Q: What does hybrid DFT (HSE06) give for Ga2Al2AsSb3 (space group Cm)?
A: The calculated E$_{gap}$ (HOMO-LUMO) is 0.182 eV.